Simulation summary

Formula  Symmetry  Theory  Remark  Lowest zone-center optical phonon frequency (negative if imaginary) [cm^-1]
MnCuZn$_6$  P4/mmm  PBEsol  doubtful: it relaxed to a cell whose proportions differ from the given one's by over 8%  114.0